Calculated properties

Within unimolecular rate theory on CCSD(T)//PBE0-D3(BJ), gaseous IrI3 (10 Pa in 100 Pa N2) (remark: the same calculation in ωB97M-V missed its lab check on main-group rates; the program warned about an electronic state; a ground state's spin is unsure; spin-orbit coupling is treated only roughly) is found to have a log10 of an upper bound on the total one-step unimolecular decomposition rate in s⁻¹ at 100 °C of -9.9, a log10 of an upper bound on the total one-step unimolecular decomposition rate in s⁻¹ at 200 °C of -5.5, a log10 of an upper bound on the total one-step unimolecular decomposition rate in s⁻¹ at 300 °C of -2.7, a log10 of an upper bound on the total one-step unimolecular decomposition rate in s⁻¹ at 400 °C of -0.8 and a lower bound on decomposition temperature T_dec, defined by a total one-step unimolecular rate of 0.01 s⁻¹ of 335 °C.

Within HSE06 ΔSCF on r²SCAN+rVV10 geometries, an O atom (bonded to C; one of 5 alike) of intact adsorbed Mo(CO)6 on amorphous HfO2 bearing 6.7 fluorine atoms per square nanometer (at a coverage of 0.84/nm²) (remark: not checked against measurements; one small patch, and a learned potential made the glass; the surface is metastable, as it has a lower form) is found to have a ΔEB(O 1s) vs. O bonded to C in gas-phase molybdenum hexacarbonyl of 0.06 eV.

Within LAK ΔSCF on r²SCAN geometries, a Ga atom (neighbours O at 1.81, 1.82 and 1.83 Å; H at 1.74 Å; nearest metal Ga at 2.90 Å; 1.74 Å from the defect) at an O vacancy holding one H (charge +1; as H on metal; the missing O was bonded to 1 In and 2 Ga; nearest metals Ga at 1.9 Å, Ga at 1.9 Å, In at 2.4 Å, In at 3.4 Å and Ga at 3.5 Å) in amorphous indium gallium oxide with an atomic In:Ga ratio of 1:1 (remark: not checked against measurements; a learned potential made the glass; without the cell's charged background, about 0.2 eV higher per unit of positive charge) is found to have a Ga 2p XPS binding energy shift vs. the mean over Ga atoms in the defect-free film of 0.44 eV.

Within r²SCAN, a Zn atom (neighbours O at 1.92, 1.95, 1.95 and 2.05 Å; nearest metal Ga at 3.06 Å; 5.05 Å from the defect) at an O vacancy holding one H (charge 0; as H on metal; the missing O was bonded to 4 Zn; nearest metals Zn at 2.0 Å, Zn at 2.0 Å, Zn at 2.1 Å, Zn at 2.3 Å and Zn at 3.5 Å) in amorphous gallium zinc oxide with an atomic Ga:Zn ratio of 1:5 (remark: not checked against measurements; a learned potential made the glass; it may ionize in a larger cell; the isotropic part lacks core polarization; this form is never the stable one in HSE06) is found to have a Fermi contact term a_iso for ⁶⁷Zn of 16.0 MHz, a smallest-magnitude principal value of the ⁶⁷Zn hyperfine tensor of 15.0 MHz, an intermediate-magnitude principal value of the ⁶⁷Zn hyperfine tensor of 15.5 MHz and a largest-magnitude ⁶⁷Zn A-tensor principal component of 17.4 MHz.

Within DD-PBE0 on HSE06 geometries, Nb on C's site in C (Fd-3m) (charge -1, spin 1, about Td symmetry, nucleus: C with 4 C at 1.52 to 1.54 Å, 5.07 Å from the atom with the most spin, mean of 12 alike) is found to have a ¹³C isotropic hyperfine parameter a_iso of 1.49 MHz, a b(¹³C) (where A∥ = a + 2b) of 0.10 MHz and a site spin magnetisation (Voronoi-cell integration) of 0.001 electrons.

the reaction Si3H8* → SiH3SiH2* + SiH3* on the Co/Si termination of CoSi(100) precovered by CH2CHCH2 at 3.4 per nm² (1.17 nm² surface supercell) was studied in r²SCAN+rVV10//rev-vdW-DF2 (remark: the same calculation in rev-vdW-DF2 missed its lab check on clean surfaces' barriers; the layer rearranges into a higher form than its reference, and a lower one may exist; the barrier may be far too high, as the path may not begin at the reactant's lowest pose; a lower path, on which other bonds change too, may exist; the slab's lower magnetic state isn't used), where its Ea of the reverse step, with the products adsorbed apart as the reference equals 3.35 eV.

The reaction SiH3(NiPr2) → SiH3* + NiPr2* (dissociative adsorption) on bare anatase TiO2(101) (1.16 nm² surface cell) was studied in r²SCAN+rVV10 (remark: charges from the smooth valence density), where its transition-state Bader charge of the reacting titanium atom equals 2.32 e, its transition-state Bader charge of the reacting oxygen atom equals -1.34 e, its transition-state Bader charge of the reacting silicon atom equals 2.76 e and its transition-state Bader charge of the reacting nitrogen atom equals -1.28 e.

the reaction AlH3(N(CH3)3)* → AlH2(N(CH3)3)* + H* on Al/Ni-terminated NiAl(110) precovered with 3.0 (EtCp) per nm² (1.64 nm² surface supercell) was studied in rev-vdW-DF2 (remark: this method missed its lab check on clean surfaces' barriers; the clean surface's cell may differ in width), where its ΔETS relative to the clean surface (gas-phase reference for both) equals 0.86 eV.

Within HISS, an O interstitial near where Al2O3 meets the (0001) face of Al0.25Ga0.75N (5.9 Å into the Al0.25Ga0.75N from interface 1, the Ga face, (0001), of Al0.25Ga0.75N against Al2O3, bonded to 1 Al + 3 Ga at charge +2, bonded to 1 Al + 2 Ga at charge -2, Fermi level at the VBM of Al0.25Ga0.75N, against O2 molecules) (remark: one site in one model; its depth differs with its charge; not checked against measurements) is found to have an E_f (q = -2) of 8.23 eV.

The reaction Sn-O + NH3 → Sn-NH2 + H-O of one molecule with one Sn-O bond in amorphous ZnSnO3 (at one 1.96 Å bond picked for a low transition state, with the attacked Sn bonded to 5 O, and the leaving O to 1 Sn and 2 Zn at angles of 110° and 112° to the bond, with the molecule beside it, before it reacts) was studied in r²SCAN+rVV10 (remark: a learned potential made the glass; other bonds change too), where its Sn–O distance (attacked atom to leaving atom) equals 2.05 Å, its separation between the Sn under attack and the incoming molecule's N equals 2.15 Å, its distance of the transferred hydrogen atom from the molecule's nitrogen atom equals 1.02 Å and its O(leaving)–H(transferred) distance equals 2.05 Å.

Within r²SCAN on r²SCAN+rVV10 geometries, a Zn atom (in C2H5Zn; bonded to C, and to 3 S of the surface) of the adsorbed product of the step S-H* + ZnEt2 → S-ZnEt* + C2H6 on zinc-blende ZnS(110) at one H2S per top Zn, of which 1/3 have split into SH and H (at a coverage of 0.82/nm²) (remark: the surface is metastable, as it has a lower form; the product may have lower forms) is found to have a ground-state Bader charge of Zn of 0.86 e, a q_Bader(Zn) with the core hole (hole charge included) of 1.37 e and a Bader electrons gained by the adsorbate upon core-hole creation (overestimates the charge transfer) of 0.34.

gaseous ZnEt2(NCMe) (name: (acetonitrile)diethylzinc) was studied in G0W0@ωB97X-D3(BJ)//ωB97X-D3(BJ) (remark: not checked against measurements), where its ionisation energy of occupied level 20, counted from the highest, degenerate levels grouped equals 23.0 eV, its ionisation energy of occupied level 21, counted from the highest, degenerate levels grouped equals 25.6 eV and its ionisation energy of occupied level 22, counted from the highest, degenerate levels grouped equals 29.3 eV.

Within DD-r²SCAN, a complex of carbon substituting for oxygen and carbon substituting for oxygen in α-Al2O3 (most stable geometry for each charge state) (remark: not checked against measurements) is found to have a defect relaxation volume for q = 0 of 8.8 Å³.

Within LDA on r²SCAN+rVV10 geometries, a shorted capacitor of polar (Pca21) Hf0.5Zr0.5O2 (001) between W(110) electrodes (8 cation planes thick, ordered alloy, bcc W strained to fit the film, abrupt single-domain model, polarization counted from cubic fluorite, with 1/2 H added for each outermost cation at its top interface, at the bottom electrode) (remark: the same calculation in r2SCAN+rVV10 missed its lab check; includes any change in the interface's bonding) is found to have an n-type SBH difference between polarization states (away from minus toward the electrode) of -0.44 eV.

A gain peak (mostly the symmetric C-H stretch of CH3 bonded to Si) in the infrared difference spectrum (after less before, reacting groups only, field normal to the surface, 20 cm-1 line width) of the step O-H* + SiMe3(NMe2) → O-SiMe3* + HNMe2 on alpha-cristobalite SiO2(101) with mixed OSiMe3/OH termination (2.4 and 2.4 groups/nm², respectively) (1.6 nm² supercell) was studied in r²SCAN+rVV10 (remark: such values missed their lab check in r2SCAN+rVV10; one of several forms of this termination; the product may have lower forms), where its ω_harm equals 3023 cm^-1.

enol-form Hacac on the clean Cu(110) surface (molecular adsorbate, areal density 0.93 nm⁻²) was studied in rev-vdW-DF2, where its closest bonding distance of adsorbate C to surface Cu equals 2.25 Å.

Within r²SCAN, Mo_i in amorphous WO3 (charge state q = +6, arithmetic mean over cells) (remark: a learned potential made the glass; a saddle is unconfirmed) is found to have a Bader charge of Mo at the highest-energy point of the migration path of 2.70 e, a total magnetisation at the diffusion saddle point of 0.0 μ_B, a nearest-neighbor distance of Mo at the transition state of migration of 1.67 Å and a network deformation energy of the glass in the activated state of the diffusion hop of 15.13 eV.

Within GGA-PBEsol, Au_i diffusion in hafnon (HfSiO4) (path: the lowest for long-range travel along one line, charge -1) (remark: a rival form or path lies close; not checked against measurements) is found to have a lowest principal value of the migration dipole tensor, P_saddle − ⟨P_ground⟩ with the ground state averaged over its orientations (positive when it dilates the lattice) of -3.2 eV, an intermediate principal value of the saddle-point elastic dipole tensor relative to the orientation-averaged ground state (positive = expansive) of 0.6 eV and a largest eigenvalue of ΔPij = Pij(saddle) − ⟨Pij(ground state)⟩ averaged over orientations (positive for lattice expansion) of 1.8 eV.

An O atom (bonded to 3 Ga; 3.02 Å from the defect) (the lower in coupling of 2 such) at an O vacancy with one H 2.0 Å away (charge -1; as H on metal; the missing O was bonded to 3 Ga; the metals nearest to the vacant site are Ga at 1.2 Å, Ga at 1.5 Å, Ga at 2.9 Å, Ga at 3.3 Å and Ga at 3.5 Å) in amorphous Ga-Zn oxide (Ga:Zn = 5:1) was studied in LAK on r²SCAN geometries (remark: such values missed their lab check; a learned potential made the glass; metals trap two of the electrons; includes a lasting rearrangement of the glass), where its ¹⁷O NMR quadrupolar coupling parameter C_Q equals 5.17 MHz.

Within LAK on r²SCAN geometries, an In atom (bonded to 6 O; 3.59 Å from the defect) at an O vacancy (charge 0; the missing O was bonded to 1 In, 2 Ga and 1 Zn; nearest metals Ga at 1.8 Å, In at 1.8 Å, Zn at 2.5 Å, Ga at 2.5 Å and Ga at 3.5 Å) in amorphous In-Ga-Zn oxide (In:Ga:Zn = 3:2:1) (remark: such values missed their lab check, which had only other elements; a learned potential made the glass) is found to have a ¹¹⁵In nuclear quadrupole coupling constant (C_Q) of 137 MHz.

Within r²SCAN, diffusion of W along the (11-22)[1-100] symmetric tilt GB in hcp Ru (remark: this method missed its lab check) is found to have an activation energy Q for diffusion parallel to [1-100], incl. any defect formation of 4.25 eV, an activation energy Q for diffusion parallel to [11-2-3], incl. any defect formation of 3.65 eV, a minimum activation energy over directions, referenced to bulk diffusion of -1.62 eV and a Qgb − Qv + E_seg (minimum over directions, E_seg < 0 for segregation) of -1.78 eV.

A complex of indium substituting for gallium and manganese substituting for gallium in wurtzite GaN (P63mc) (charge +1, spin 3/2, about C1 symmetry, nucleus: In with 4 N at 2.09 to 2.16 Å, part of the defect, 3.21 Å from the atom with the most spin) was studied in r²SCAN on HSE06 geometries (remark: the isotropic part lacks core polarization), where its A_iso(¹¹⁵In) equals 35.4 MHz and its ¹¹⁵In dipolar hyperfine coupling T (A∥ = A_iso + 2T) equals 1.49 MHz.

Ge on Si's site next to a vacancy of Si in 4H-SiC (P63mc) (on the hexagonal site of Si and the hexagonal site of Si, net spin 3 μB at charge -1 and 2 μB at charge -2, in a metastable form at charge -2) was studied in DD-r²SCAN (remark: the spin is unsure; the pair isn't bound at some charges; such values missed their lab check), where its Franck–Condon energy EFC in final charge state -1, from the ground-state geometry of initial charge state -2 equals 0.37 eV, its SHR in charge state -1, from the geometry of charge state -2 equals 5.7, its effective phonon frequency ħΩ for charge state -1 in the -1/-2 configuration coordinate diagram equals 58 meV, its Franck–Condon energy EFC in final charge state -2, from the ground-state geometry of initial charge state -1 equals 0.38 eV, its SHR in charge state -2, from the geometry of charge state -1 equals 5.5 and its effective phonon frequency ħΩ for charge state -2 in the -1/-2 configuration coordinate diagram equals 62 meV.

Within r²SCAN+rVV10//rev-vdW-DF2, SiH4 adsorbed on Rh(111) already carrying 11.9 F adatoms per square nanometre (1.01 nm² surface supercell) (remark: the same calculation in rev-vdW-DF2 missed its lab check on clean surfaces; it may split as it lands; the slab's lower magnetic state isn't used) is found to have an adsorption energy, with more negative values meaning stronger binding of -0.94 eV.

The etch step F(g) → F (on the site's own Sn), with none of the surface's bonds parted (the first reaction of F• near the Sn-Si back bond of (*Si)2SnF2; once the site has reacted with 1 F2; Sn in place of the reacting Si atom) on F-terminated Si(100)-(2×1), one F per dimer atom (surface unit cell of 1.18 nm²) was studied in RPBE//r²SCAN+rVV10 (remark: not checked against measurements; its electronic state is in doubt), where its energy of reaction, separated reactants to product equals -3.07 eV.

Within r²SCAN+rVV10, individual Sn atom on a free-standing 1H-WS2 membrane with a hole of one W atom and the six S atoms bonded to it (adsorbed state, 74-atom supercell of the sheet) is found to have a highest occupied molecular orbital (HOMO) energy with respect to the vacuum on the atom's side of the sheet of -5.78 eV and an E_LUMO vs. vacuum level on the side with the atom of -5.26 eV.

Potassium substituting for aluminum in 2H-AlN (net spin moment: 1 μB for charge -1, 0 μB for charge -2) was studied in HISS + one-dimensional multiphonon theory with HSE06 coupling (remark: from an extrapolated curve; other routes probably dominate; such values missed their lab check badly, and real capture can be far faster), where its direct MPE hole capture cross section at 300 K (initial charge -2) equals 6.8e-20 cm².

Within harmonic transition-state theory on RPBE//rev-vdW-DF2, the reaction Co(iPr-dad)2* → Co(CH3CH(CH3)NCHCNCH(CH3)CH3)(iPr-dad)* + H* on Si-terminated CoSi2(111) precovered with 0.7 iPr-dad per nm² (1.49 nm² cell, iPr-dad: 1,4-diisopropyl-1,4-diazabutadiene) (remark: may be too fast, as any rise to the separated fragments isn't counted; the reactant is unbound in this method, so this means little) is found to have a log10 of the forward rate constant in s⁻¹ at 200 °C of -7.9, a log10 of the forward rate constant in s⁻¹ at 300 °C of -4.6 and a log10 of the forward rate constant in s⁻¹ at 400 °C of -2.3.

Within rev-vdW-DF2, an ordered monolayer of the carboxylic acid C13H10O2 (R-COOH → RCOO* + ½ H2, R = biphenyl-4-yl) on clean tantalum (110) surface (grafting density 4.35 molecules/nm², 2 per simulation cell) (remark: a carboxylate has bent over, and binds through its carbon too) is found to have an average number of molecule–surface bonds of 7 per molecule, a mean O_ads–Ta_surf bond length of 2.17 Å and a mean C_ads–Ta_surf bond length of 2.48 Å.

Within G₀W₀@r²SCAN + r²SCAN relaxation energies, bromine substituting for nitrogen in c-BN (remark: the host's gap may be too narrow; not converged with the cell's size; not checked against measurements) is found to have an ε(+/0) − Ev of 5.48 eV.

Rhodium substituting for magnesium in periclase (MgO) (net spin moment: 1 μB for charge +2, 0 μB for charge +1) was studied in r²SCAN, where its generalised configuration coordinate offset ΔQ between the +2 and +1 charge states equals 0.92 amu^½ Å and its largest atomic displacement between the +2 and +1 charge states equals 0.08 Å.

A Si atom (bonded to 1 F at 1.61 Å and 3 Si at 2.33 to 2.37 Å; bonded to the added F; 0.6 Å into the Si from the interface) at a Si dangling bond (backed by three Si, a model of the Pb1 centre) with added F (charge 0; at the interface) in a stack of SiO2/Si(001) structure after nitridation was studied in HSE06 (remark: one small model of the interface), where its IAO atomic charge of silicon in the electronic ground state equals 0.55 e.